Simulation summary

r2SCAN+rVV10 gives wurtzite GaN with 4.17% Y on the cation sublattice (zero external stress, random alloy modelled by one Ga46Y2N48 SQS) a mean Bader charge of Ga of 1.66 e, a mean Bader charge of Y of 2.00 e and a mean Bader charge of N of -1.67 e.
r2SCAN+rVV10 predicts that wurtzite GaN co-doped with Ca (33.3% of cation sites) and Ta (16.7% of cation sites) (zero external stress, random alloy modelled by one Ga24Ca16Ta8N48 SQS) has a mean Bader charge of Ga of 1.60 e, a mean Bader charge of Ta of 2.46 e, a mean Bader charge of Ca of 1.45 e and a mean Bader charge of N of -1.69 e.
r2SCAN+rVV10 gives magnesium and titanium co-doped GaN, hexagonal BN-like polymorph with planarity enforced, 25% and 25% of cation sites respectively (zero external stress, random alloy modelled by one Ga24Mg12Ti12N48 SQS) a mean Bader charge of Ga of 1.70 e, a mean Bader charge of Mg of 1.71 e, a mean Bader charge of Ti of 2.05 e and a mean Bader charge of N of -1.79 e.
r2SCAN+rVV10 predicts that zincblende GaN with 18.8% Si and 6.25% charge-compensating vacancies on the cation sublattice (zero external stress, random alloy modelled by one Ga36Si9N48 SQS) has a mean Bader charge of Ga of 1.66 e, a mean Bader charge of Si of 3.15 e and a mean Bader charge of N of -1.84 e.
r2SCAN+rVV10 predicts that B-doped layered hexagonal GaN (16.7% of cation sites, layers held flat) (-2% biaxial strain relative to the wurtzite phase's (0001) plane, one Ga40B8N48 SQS cell) has a mean Bader charge of Ga of 1.67 e, a mean Bader charge of B of 2.29 e and a mean Bader charge of N of -1.77 e.
r2SCAN+rVV10 predicts that polar orthorhombic (Pca21) Hf0.5Zr0.5O2 with Ga on 6.25% of the cation sites and compensating vacancies on 1.56% of the O sites (clamped to the polar phase's (001) plane at -3% biaxial strain, in its own lowest orientation, one quasi-random Hf15Zr15Ga2O63 cell) has a mean Bader charge of Ga of 2.01 e, a mean Bader charge of Hf of 2.72 e, a mean Bader charge of Zr of 2.68 e and a mean Bader charge of O of -1.35 e.
r2SCAN+rVV10 gives zinc blende GaN with Ca on 25% of the cation sites and Ti on 25% of the cation sites (stress-free, one quasi-random Ga24Ca12Ti12N48 cell) a mean Bader charge of Ga of 1.60 e, a mean Bader charge of Ti of 2.00 e, a mean Bader charge of Ca of 1.44 e and a mean Bader charge of N of -1.66 e.
r2SCAN+rVV10 gives zinc blende GaN doped with 4.17% Gd on the cation sites (zero external stress, random alloy modelled by one Ga46Gd2N48 SQS) a mean Bader charge of Ga of 1.65 e, a mean Bader charge of Gd of 1.89 e and a mean Bader charge of N of -1.66 e.
r2SCAN+rVV10 gives wurtzite GaN with Zn on 12.5% of the cation sites and Si on 12.5% of the cation sites (stress-free, one quasi-random Ga36Zn6Si6N48 cell) a mean Bader charge of Ga of 1.67 e, a mean Bader charge of Si of 3.14 e, a mean Bader charge of Zn of 1.12 e and a mean Bader charge of N of -1.79 e.
r2SCAN gives a random wurtzite Ga0.833Sc0.167N alloy a mean Bader charge of Ga of 1.65 e, a mean Bader charge of Sc of 1.90 e and a mean Bader charge of N of -1.70 e.
r2SCAN+rVV10 gives Lu-doped layered hexagonal Ga0.75Sc0.25N (2.08% of cation sites, layers held flat) (zero external stress, random alloy modelled by one Ga35Sc12LuN48 SQS) a mean Bader charge of Ga of 1.68 e, a mean Bader charge of Sc of 1.90 e, a mean Bader charge of Lu of 1.94 e and a mean Bader charge of N of -1.74 e.
r2SCAN+rVV10 gives wurtzite GaN co-doped with Mg (16.7% of cation sites) and Nb (8.33% of cation sites) (zero external stress, random alloy modelled by one Ga36Mg8Nb4N48 SQS) a mean Bader charge of Ga of 1.65 e, a mean Bader charge of Mg of 1.70 e, a mean Bader charge of Nb of 2.36 e and a mean Bader charge of N of -1.72 e.
r2SCAN+rVV10 gives B-doped layered hexagonal GaN (8.33% of cation sites, layers held flat) (-1% biaxial strain relative to the wurtzite phase's (0001) plane, one Ga44B4N48 SQS cell) a mean Bader charge of Ga of 1.69 e, a mean Bader charge of B of 2.29 e and a mean Bader charge of N of -1.74 e.
r2SCAN+rVV10 predicts that zinc blende GaN doped with 33.3% Gd on the cation sites (zero external stress, random alloy modelled by one Ga32Gd16N48 SQS) has a mean Bader charge of Ga of 1.60 e, a mean Bader charge of Gd of 1.86 e and a mean Bader charge of N of -1.69 e.
r2SCAN+rVV10 predicts that rock salt GaN with Er on 4.17% of the cation sites (stress-free, one quasi-random Ga46Er2N48 cell) has a mean Bader charge of Ga of 1.75 e, a mean Bader charge of Er of 1.98 e and a mean Bader charge of N of -1.75 e.
r2SCAN+rVV10 gives wurtzite GaN co-doped with Mg (33.3% of cation sites) and Nb (16.7% of cation sites) (zero external stress, random alloy modelled by one Ga24Mg16Nb8N48 SQS) a mean Bader charge of Ga of 1.64 e, a mean Bader charge of Nb of 2.35 e, a mean Bader charge of Mg of 1.70 e and a mean Bader charge of N of -1.78 e.
r2SCAN+rVV10 gives layered hexagonal (held flat) GaN with Ca on 8.33% of the cation sites and Ti on 8.33% of the cation sites (stress-free, one quasi-random Ga40Ca4Ti4N48 cell) a mean Bader charge of Ga of 1.68 e, a mean Bader charge of Ca of 1.42 e, a mean Bader charge of Ti of 2.07 e and a mean Bader charge of N of -1.69 e.
r2SCAN+rVV10 predicts that zinc blende GaN co-doped with 8.33% Ca and 8.33% Si on the cation sites (zero external stress, random alloy modelled by one Ga40Ca4Si4N48 SQS) has a mean Bader charge of Ga of 1.64 e, a mean Bader charge of Si of 3.12 e, a mean Bader charge of Ca of 1.44 e and a mean Bader charge of N of -1.75 e.
r2SCAN predicts that a random wurtzite Ga0.833In0.167N alloy has a mean Bader charge of Ga of 1.66 e, a mean Bader charge of In of 1.57 e and a mean Bader charge of N of -1.65 e.
r2SCAN predicts that a random zinc-blende Ga0.667In0.333As alloy has a mean Bader charge of Ga of 0.77 e, a mean Bader charge of In of 0.83 e and a mean Bader charge of As of -0.79 e.
r2SCAN+rVV10 gives layered hexagonal (held flat) Ga0.75Sc0.25N with B on 16.7% of the cation sites (stress-free, one quasi-random Ga28Sc12B8N48 cell) a mean Bader charge of Ga of 1.66 e, a mean Bader charge of B of 2.24 e, a mean Bader charge of Sc of 1.90 e and a mean Bader charge of N of -1.82 e.
r2SCAN+rVV10 gives Sc-doped layered hexagonal GaN (41.7% of cation sites, layers held flat) (+2% biaxial strain relative to the wurtzite phase's (0001) plane, one Ga28Sc20N48 SQS cell) a mean Bader charge of Ga of 1.67 e, a mean Bader charge of Sc of 1.88 e and a mean Bader charge of N of -1.76 e.
r2SCAN+rVV10 predicts that zinc blende GaN with Ca on 16.7% of the cation sites and Zr on 16.7% of the cation sites (stress-free, one quasi-random Ga32Ca8Zr8N48 cell) has a mean Bader charge of Ga of 1.61 e, a mean Bader charge of Zr of 2.25 e, a mean Bader charge of Ca of 1.45 e and a mean Bader charge of N of -1.69 e.
r2SCAN+rVV10 predicts that Mg-doped wurtzite GaN with 18.8% cation substitution and compensating N vacancies on 6.25% of N sites (zero external stress, random alloy modelled by one Ga39Mg9N45 SQS) has a mean Bader charge of Ga of 1.63 e, a mean Bader charge of Mg of 1.68 e and a mean Bader charge of N of -1.74 e.
r2SCAN+rVV10 predicts that wurtzite GaN with B on 20.8% of the cation sites (stress-free, one quasi-random Ga38B10N48 cell) has a mean Bader charge of Ga of 1.66 e, a mean Bader charge of B of 2.23 e and a mean Bader charge of N of -1.78 e.
r2SCAN+rVV10 gives zinc blende GaN with In on 16.7% of the cation sites (stress-free, one quasi-random Ga40In8N48 cell) a mean Bader charge of Ga of 1.65 e, a mean Bader charge of In of 1.55 e and a mean Bader charge of N of -1.63 e.
r2SCAN+rVV10 gives wurtzite GaN with 16.7% Lu on the cation sublattice ((0001) thin film under +2% biaxial strain, one quasirandom Ga40Lu8N48 supercell) a mean Bader charge of Ga of 1.64 e, a mean Bader charge of Lu of 1.97 e and a mean Bader charge of N of -1.69 e.
r2SCAN+rVV10 predicts that wurtzite GaN co-doped with Sr (4.17% of cation sites) and Si (4.17% of cation sites) (zero external stress, random alloy modelled by one Ga44Sr2Si2N48 SQS) has a mean Bader charge of Ga of 1.66 e, a mean Bader charge of Sr of 1.44 e, a mean Bader charge of Si of 3.14 e and a mean Bader charge of N of -1.71 e.
r2SCAN+rVV10 gives wurtzite GaN co-doped with Ca (16.7% of cation sites) and Si (16.7% of cation sites) (zero external stress, random alloy modelled by one Ga32Ca8Si8N48 SQS) a mean Bader charge of Ga of 1.64 e, a mean Bader charge of Ca of 1.45 e, a mean Bader charge of Si of 3.12 e and a mean Bader charge of N of -1.86 e.
r2SCAN+rVV10 predicts that wurtzite GaN with Sc on 29.2% of the cation sites (stress-free, one quasi-random Ga34Sc14N48 cell) has a mean Bader charge of Ga of 1.65 e, a mean Bader charge of Sc of 1.89 e and a mean Bader charge of N of -1.72 e.
r2SCAN+rVV10 predicts that rock salt Ga0.75Sc0.25N with La on 4.17% of the cation sites (stress-free, one quasi-random Ga34Sc12La2N48 cell) has a mean Bader charge of Ga of 1.65 e, a mean Bader charge of Sc of 1.92 e, a mean Bader charge of La of 1.87 e and a mean Bader charge of N of -1.72 e.
r2SCAN+rVV10 predicts that wurtzite GaN co-doped with Ca (4.17% of cation sites) and Nb (2.08% of cation sites) (zero external stress, random alloy modelled by one Ga45Ca2NbN48 SQS) has a mean Bader charge of Ga of 1.66 e, a mean Bader charge of Ca of 1.44 e, a mean Bader charge of Nb of 2.38 e and a mean Bader charge of N of -1.67 e.